Task: estimate the rev-vdW-DF2//r2SCAN+rVV10 result for the reaction Si2H6(g) + Cl* → SiH3* + SiH3Cl(g) (exchange with a surface group; the two bonds swap partners) at a surface Ge atom next to Ge on Cl-covered Si(001)-2×1 (2.36 nm² cell) (remark: not checked against measurements).
Answer: energy barrier measured from the adsorbed state 2.00 eV, transition-state energy relative to the separated reactants 1.78 eV and backward barrier from the adsorbed products 2.28 eV